BEEF-vdW gives Ca3Pd2Sn3 (#12) a density of states within about 0.2 eV of the Fermi energy of 0.434 states/eV per atom.

r²SCAN gives a neutral Al vacancy (site 2 of 3) in ordered Ga0.25Al0.75N (#9) (32-atom cell) (remark: doubtful) a total magnetization of the cell of 3 μB.

r²SCANh predicts that CaMg2PAs (P3m1) has a cell volume per atom of 22.3 Å³ per atom.

PET-MAD-S 1.6 (machine-learned potential) gives Ba3Os2RuRh3P6 (#22) a G_VRH of 45.86 GPa, an isotropic Young's modulus in the Voigt–Reuss–Hill (VRH) scheme of 117.1 GPa, a frequency of the highest optical mode at Γ in the computed cell of 395.0 cm^-1, a mixing energy relative to BaRuRhP2 and BaOsRhP2 in the I-4m2 structure of -0.906 meV/atom, a Poisson's ratio from the Hill-averaged bulk and shear moduli of 0.276 and a longitudinal sound velocity vl (polycrystalline) of 4.407 km/s.